barium tantalum sulfide BaTaS₃ (space group P6₃/mmc), (10-10) face, slab thickness = 11.8 Å; PBEsol; calculated electronic band gap: 0.0 eV